Task: estimate the GGA-PBEsol result for the neutral point defect Ti_{Al} in Ti3Fe2Al (P4/mmm, No. 123) (cell size N_atoms = 24).
Answer: DOS within ~0.4 eV of E_F 0.787 states/eV per atom, spin polarization ratio near the Fermi energy -0.76 %, total spin magnetic moment of the cell 0.576 Bohr magnetons and maximum site-projected spin moment 0.183 Bohr magnetons

Task: estimate the r²SCAN result for Hf2WSi3C6 (P3m1, No. 156).
Answer: DOS within ~0.4 eV of E_F 0.187 states/eV per atom

Q: What does HISS give for TiW7 (P4/mmm, No. 123)?
A: The DOS within ~0.4 eV of E_F is 0.331 states/eV per atom.

Task: estimate the GGA-PBEsol result for B1 CdO.
Answer: DOS within ~0.4 eV of E_F 0.299 states/eV per atom